compound; symmetry; system; theory; result
B3N2P; No. 119; +1.5% uniaxial deformation along [100]; HSE06@PBE; calculated Eg 2.2 eV
scheelite-type scandium vanadate; No. 88; +1.5% isotropic strain within the (001) plane; r2SCAN+D3(BJ); "lowest q = 0 optical phonon frequency ν_opt (minus sign if imaginary) 187.4 cm-1; direction-averaged optical dielectric constant 5.552; isotropically averaged refractive index n(λ → ∞) 2.356; optical anisotropy Δn (ne − no) -0.157"
HfFeIrIn; F-43m; +2.4% biaxial strain in the (110) plane; r2SCAN+rVV10; "electronic density of states near the Fermi level (within about 0.2 eV) 0.207 states/eV per atom; mean carrier speed at the Fermi energy 2.037 10⁵ m/s; strain energy 21.00 meV per atom; ⟨σ∥⟩ (tension positive) 8.412 GPa"
ScAgIn; No. 38; -; PET-OMat-S (machine-learned potential); bulk modulus 72 GPa
RuTe5; No. 65; pressurized to 1.5 GPa; r2SCAN+rVV10; calculated Eg 0.0 eV
VWRhPt; No. 47; -; DFT-r2SCAN; "cell length a 3.793 Å; cell length b 3.849 Å; cell length c 3.916 Å; density ρ 15.47 g/cm³; mean nearest-neighbour (NN) spacing 2.702 Å"
B19 TiPt; No. 51; +2% equibiaxial strain in (001), other strain components zero; DFT-HSE06; lowest q = 0 optical phonon frequency ν_opt (minus sign if imaginary) 68.28 cm-1
Li2TeBr6; No. 162; -; r2SCAN+D3(BJ); volume 27 Å^3/atom
WVSe3Te; No. 156; with the lattice vectors of WMoSe3Te; PBEsol+DMFT; "largest paramagnetic-state d-shell local moment at long times 0.804 μB; largest equal-time local magnetic moment of any d shell 2.029 μB; quasiparticle mass enhancement 1/Z 1.596"
Ti4N5; No. 87; -; DFT-HSE06; formation energy per atom -1.6 eV atom⁻¹
LaBiO4; C2/c; -; DFT-r2SCAN; electron effective mass 0.42 m₀
Cd3Hg3S2Se4; No. 156; -; PET-OMat-S (machine-learned potential); bulk modulus 45 GPa
Sn3S4Te2; No. 156; -; rVV10; formation energy per atom -0.3 eV atom⁻¹
ordered K0.5Na0.5AgSe; No. 164; -; DFT-HSE06; "cell length a 4.536 Å; cell length c 8.468 Å; density ρ 4.797 g/cm³; mean nearest-neighbour (NN) spacing 2.857 Å"
La5Au; No. 123; -; BEEF-vdW; volume 34 Å^3/atom
B2 barium telluride; -; -1.5% isotropic strain within the (001) plane; DD-RSH-CAM; calculated Eg 1.4 eV